First-principles data

compound & space group & case & functional & remark & result \\
\hline
SnCd$_2$GeO$_6$ & R3 & at 16 GPa & GGA-PBE & - & lattice constant a 5.362 angstrom; c-axis lattice parameter 13.03 angstrom; volumetric mass density 7.865 g/cm3; mean nearest-neighbour distance 1.958 angstrom; minimum first-shell coordination distance d$_{min}$ of Sn 2.036 angstrom; longest Sn–neighbour distance in the first coordination sphere 2.037 angstrom \\
HfPtS4 & P2/m & - & PBE+D3(BJ) & - & calculated energy band gap 0.68 eV \\
LiBiTi2O6 & R3 & -2% biaxial strain in the (0001) plane & r²SCAN & - & atomic volume 11.1 Å³/atom \\
SiGe3 & P63mc & - & GFN1-xTB (tight binding) & - & atomic volume 23.7 Å³/atom \\
BaCaNb2O6 & P4/mmm & on the lattice of SrCaNb2O6 & WC & doubtful & average DOS within approximately ±0.2 eV of the Fermi level 0.238 states/eV per atom \\
AlB3N4 & Pmm2 & at 3 GPa & RPBE+D3 & - & calculated direct gap E$_g$,dir 2.670 eV \\
ordered Hg$_{0.5}$Zn$_{0.5}$S & P3m1 & at 1 GPa & HSE06@PBE & - & calculated energy band gap 1.49 eV \\
Ni$_2$Pd$_3$VSiGe$_2$ & Pm & (001)-plane biaxial strain: +1.2% & SevenNet-0 (machine-learned potential) & - & total energy per atom referenced to zero strain 1.782 meV/atom; half-trace of the in-plane stress tensor (compression negative) 1.688 GPa \\